Simulation summary

Ti substituting for Si at the coincidence interface of C54 TiSi2(001) with Ta-terminated WC-type TaN(0001), antisite coverage of one per 1.38 nm², surface unit cells matched 7:19, relative rotation 4.2°, -1.2% and -1.8% strain on TaN, a < b < c setting; r2SCAN meta-GGA (remark: this method missed its lab check; an idealized interface, with no sites tried inside the TaN; the host has moments that may be an artifact; the conductor would break within itself first); per-antisite change in the ideal work of separation (Rice–Wang), TiSi2 fracture surface, negative if embrittling: -0.62 eV; change in work of separation normalized by interface area, antisite atom on the TiSi2 fracture surface: -0.07 J/m2
Si substituting for W at the coincidence interface of tetragonal WSi2(110) with Si-terminated 3C-SiC(111), one antisite in an interface area of 0.71 nm², surface-cell ratio 4:9, relative rotation 0.2°, mismatch accommodated in SiC (-1.7%, -2.5%); RPBE (remark: the same calculation in r2SCAN missed its lab check; an idealized interface, with no sites tried inside the SiC); per-antisite change in the ideal work of separation (Rice–Wang), WSi2 fracture surface, negative if embrittling: -1.59 eV
Si substituting for Mo at the coincidence interface of tetragonal MoSi2(110) with β-Si3N4(0001), one antisite in an interface area of 0.53 nm², surface-cell ratio 3:1, relative rotation 29.9°, mismatch accommodated in Si3N4 (3.1%, 2.8%); DFT (PBEsol) (remark: the same calculation in r2SCAN missed its lab check; an idealized interface, with no sites tried inside the Si3N4; the two sides sheared, so it depends on the coverage; the fracture surfaces are metastable); per-antisite change in the ideal work of separation (Rice–Wang), MoSi2 fracture surface, negative if embrittling: -0.02 eV
Ni substituting for Al at the coincidence interface of NiAl(110) with Ta-terminated WC-type TaN(0001), one antisite in an interface area of 1.51 nm², surface-cell ratio 13:20, relative rotation 16.1°, mismatch accommodated in TaN (1.5%, -0.6%); RPBE (remark: the same calculation in r2SCAN missed its lab check; an idealized interface, with no sites tried inside the TaN; the conductor would break within itself first); per-antisite change in the ideal work of separation (Rice–Wang), NiAl fracture surface, negative if embrittling: 0.84 eV
Al substituting for Cu at the metastable form of the coincidence interface of Al-terminated θ-CuAl2(001) with Ta-terminated WC-type TaN(0001), one antisite atom per 1.08 nm², matched at 3:15 surface cells, rotated by 15°, TaN strained by 0.1% and -3.7%; DFT (PBEsol) (remark: the same calculation in r2SCAN missed its lab check; an idealized interface, with no sites tried inside the TaN; the clean interface may be only metastable; the fracture surfaces are metastable; a lower, rearranged form on a fracture surface isn't counted; the conductor would break within itself first); per-antisite change in the ideal work of separation (Rice–Wang), TaN fracture surface, negative if embrittling: 0.03 eV
Sc substituting for Al at the coincidence interface of Al3Sc(111) with Ru(0001), one antisite atom per 0.87 nm², matched at 3:13 surface cells, rotated by 16.1°, Ru strained by 2.7% and 2.7%; r2SCAN meta-GGA (remark: this method missed its lab check; an idealized interface, with no sites tried inside the Ru; the conductor would break within itself first); per-antisite change in the ideal work of separation (Rice–Wang), Al3Sc fracture surface, negative if embrittling: -0.07 eV; change in work of separation normalized by interface area, antisite atom on the Al3Sc fracture surface: -0.01 J/m2
substitutional Si on W sites at the WSi2(110)/TaN(0001) interface (tetragonal WSi2, Ta-terminated WC-type TaN), one antisite in an interface area of 0.71 nm², surface-cell ratio 4:9, relative rotation 0.2°, mismatch accommodated in TaN (3.1%, 2.3%); r2SCAN meta-GGA (remark: this method missed its lab check; an idealized interface, with no sites tried inside the TaN; the host has moments that may be an artifact; the conductor would break within itself first); per-antisite change in the ideal work of separation (Rice–Wang), WSi2 fracture surface, negative if embrittling: -0.72 eV; change in work of separation normalized by interface area, antisite atom on the WSi2 fracture surface: -0.16 J/m2
Al substituting for Ni at the coincidence interface of NiAl(110) with bcc Ta(110), one antisite atom per 0.70 nm², matched at 2:3 surface cells, rotated by 0°, Ta strained by 0.1% and 0.1%; DFT (PBEsol) (remark: the same calculation in r2SCAN missed its lab check; an idealized interface, with no sites tried inside the Ta; the conductor would break within itself first); ΔW_sep (Rice–Wang) per antisite atom, antisite left on the Ta fracture surface, <0 embrittling: -0.05 eV